First-principles data

With WC, we obtain for a monoclinic PdNiSi2(1 0 0) slab in P21 (9.1 Å slab) a density of electronic states g(E) within roughly 0.2 eV on either side of the Fermi level of 0.388 states/eV per atom.

Calculations on the (010) surface of TiIrO4 in Cmmm (12.9 Å film) with DFT (r2SCAN) yield a density of electronic states g(E) within roughly 0.2 eV on either side of the Fermi level of 0.455 states/eV per atom.

With DFT (PBE), we obtain for a tetragonal WGeSi(1 1 0) slab in I4mm (4.6 Å slab) a density of electronic states g(E) within roughly 0.2 eV on either side of the Fermi level of 0.908 states/eV per atom.

With DFT (PBEsol), we obtain for a TiP-type HfAs(11-20) slab in P63/mmc (5.6 Å slab) a density of electronic states g(E) within roughly 0.2 eV on either side of the Fermi level of 0.443 states/eV per atom.

With DFT (LDA), we obtain for a (110) film of iron rhodium (FeRh) (≈10-Å-thick layer) a density of electronic states g(E) within roughly 0.2 eV on either side of the Fermi level of 0.968 states/eV per atom, a degree of spin polarisation around EF of -56.89 % and a max. atomic spin moment ms of 3.233 μ_B.

With DFT (PBEsol), we obtain for the (100) surface of Fe5Ni2 in C2/m (4.1 Å film) a density of electronic states g(E) within roughly 0.2 eV on either side of the Fermi level of 1.189 states/eV per atom, a degree of spin polarisation around EF of -57.40 % and a max. atomic spin moment ms of 2.709 μ_B.

With revPBE, we obtain for an orthorhombic HfZrTiN3(0 1 0) slab in Imm2 (6.7 Å slab) a density of electronic states g(E) within roughly 0.2 eV on either side of the Fermi level of 0.332 states/eV per atom.

With r2SCAN+rVV10, we obtain for a cubic LiRh2As(1 1 0) slab in Fm-3m (4.1 Å slab) a density of electronic states g(E) within roughly 0.2 eV on either side of the Fermi level of 0.644 states/eV per atom.

Calculations on a tetragonal AgCuAl(1 0 0) slab in I4mm (4.7 Å slab) with DFT (PBE) (remark: doubtful) yield a density of electronic states g(E) within roughly 0.2 eV on either side of the Fermi level of 0.346 states/eV per atom.

With DFT (PBEsol), we obtain for a hcp elemental iron(0001) slab (3.8 Å slab) (remark: doubtful) a density of electronic states g(E) within roughly 0.2 eV on either side of the Fermi level of 1.820 states/eV per atom.

Calculations on the (010) surface of PdNiGeSi in Pmn21 (11.5 Å film) with DFT (r2SCAN) yield a density of electronic states g(E) within roughly 0.2 eV on either side of the Fermi level of 0.519 states/eV per atom.

Calculations on a rock-salt titanium mononitride(1 1 0) slab (4.5 Å slab) with WC yield a density of electronic states g(E) within roughly 0.2 eV on either side of the Fermi level of 0.554 states/eV per atom.